Computed values

We ran PET-OMat-S (machine-learned potential) on CoRuTaTi in P4mm, #99 and found that its elastic modulus C44 is 78.41 GPa and its Poisson's ratio (Voigt–Reuss–Hill average) is 0.335.

When ordered SnS1.25Se0.75 in P3m1, #156 is calculated with MACE-MPA-0+D3(BJ) (machine-learned potential), the elastic modulus C44 is 10.76 GPa and the Poisson's ratio (Voigt–Reuss–Hill average) is 0.240.

When GeMgN2 in P3m1, #156 is calculated with PBEsol, the elastic modulus C44 is 53.76 GPa, the Poisson's ratio (Voigt–Reuss–Hill average) is 0.284, the polycrystalline longitudinal sound velocity is 7.381 km/s, the transverse sound velocity vt of the polycrystalline aggregate is 4.056 km/s and the elastic Debye temperature θD is 587.5 K.

When α-OPb in P4/nmm, #129 is calculated with PBE+D3(BJ), the elastic modulus C44 is 16.48 GPa.

When Ca2SnPBr3 in P4/mmm is calculated with MACE-MPA-0 (machine-learned potential), the elastic modulus C44 is 9.32 GPa, the highest Gamma-point phonon wavenumber of the calculated cell is 168.3 cm-1, the Poisson's ratio (Voigt–Reuss–Hill average) is 0.293, the polycrystalline longitudinal sound velocity is 3.799 km/s, the transverse sound velocity vt of the polycrystalline aggregate is 2.055 km/s and the elastic Debye temperature θD is 219.2 K.

We ran MACE-MPA-0 (machine-learned potential) on Cl2ITl3 in P-6m2, #187 and found that its elastic modulus C44 is 6.42 GPa.

When CuAu-type CuGaSe2 is calculated with r2SCAN+rVV10, the elastic modulus C44 is 43.45 GPa, the Poisson's ratio (Voigt–Reuss–Hill average) is 0.313, the polycrystalline longitudinal sound velocity is 4.533 km/s, the transverse sound velocity vt of the polycrystalline aggregate is 2.365 km/s and the elastic Debye temperature θD is 283.3 K. Measurements on CuGaSe2 (chalcopyrite, I-42d) find a Debye temperature of 275 K.

When Fe2GaPrSb in I4mm, #107 is calculated with SevenNet-l3i5 (machine-learned potential) (remark: doubtful: it relaxed to a cell whose proportions differ from the given one's by over 8%), the elastic modulus C44 is 44.93 GPa, the Poisson's ratio (Voigt–Reuss–Hill average) is 0.273, the polycrystalline longitudinal sound velocity is 3.860 km/s, the transverse sound velocity vt of the polycrystalline aggregate is 2.156 km/s and the elastic Debye temperature θD is 268.5 K.

When SbScSe2Te in R3m, #160 is calculated with PET-OMAD-S+D3(BJ) (machine-learned potential), the elastic modulus C44 is 34.92 GPa and the Poisson's ratio (Voigt–Reuss–Hill average) is 0.259.

When AlInO3 in R3c, #161 is calculated with MACE-MPA-0 (machine-learned potential), the elastic modulus C44 is 84.41 GPa.

We ran PET-OMat-S+D3(BJ) (machine-learned potential) on ordered GaTe0.5Se0.5 in P-6m2, #187 and found that its elastic modulus C44 is 9.14 GPa.

When InN3ScY in I4mm, #107 is calculated with SevenNet-l3i5 (machine-learned potential), the elastic modulus C44 is 93.22 GPa, the Poisson's ratio (Voigt–Reuss–Hill average) is 0.255, the polycrystalline longitudinal sound velocity is 6.741 km/s, the transverse sound velocity vt of the polycrystalline aggregate is 3.869 km/s and the elastic Debye temperature θD is 540.8 K.

We ran PBEsol on CaO3Sn in R-3, #148 and found that its elastic modulus C44 is 55.41 GPa, its Poisson's ratio (Voigt–Reuss–Hill average) is 0.297, its polycrystalline longitudinal sound velocity is 6.280 km/s, its transverse sound velocity vt of the polycrystalline aggregate is 3.377 km/s and its elastic Debye temperature θD is 468.0 K. Experimentally, CaO3Sn (orthorhombic, Pnma) has a longitudinal speed of sound of 6.97 km/s (polycrystal) and a transverse speed of sound of 4.02 km/s (polycrystal).

When FeNiSe2 in P-3m1, #164 is calculated with MACE-MPA-0 (machine-learned potential), the elastic modulus C44 is 23.16 GPa, the Poisson's ratio (Voigt–Reuss–Hill average) is 0.360, the polycrystalline longitudinal sound velocity is 3.517 km/s, the transverse sound velocity vt of the polycrystalline aggregate is 1.646 km/s and the elastic Debye temperature θD is 219.8 K.

We ran PET-OMat-S (machine-learned potential) on ordered NiP0.5As0.5 in P-6m2, #187 and found that its elastic modulus C44 is 54.83 GPa, its Poisson's ratio (Voigt–Reuss–Hill average) is 0.355, its polycrystalline longitudinal sound velocity is 5.576 km/s, its transverse sound velocity vt of the polycrystalline aggregate is 2.645 km/s and its elastic Debye temperature θD is 372.7 K.

When N4Sn3 in P31c, #159 is calculated with SevenNet-0+D3(BJ) (machine-learned potential), the elastic modulus C44 is 37.26 GPa, the Poisson's ratio (Voigt–Reuss–Hill average) is 0.322 and the Vickers hardness HV from an empirical formula is 5.846 GPa. As measured, N4Sn3 (γ, spinel, Fd-3m) has a Vickers hardness of 11 GPa.